Computed values

Crystal; System; Functional; Remark; Segregation energy at the most stable site, relative to an interstitial site in bulk Cu (negative = favorable segregation) [eV]
H impurity in the Σ27 (115)/[1-10] symmetrical tilt grain boundary of fcc Cu; one solute atom per 1.00 nm²; PBEsol; the same calculation in r2SCAN missed its lab check; -0.13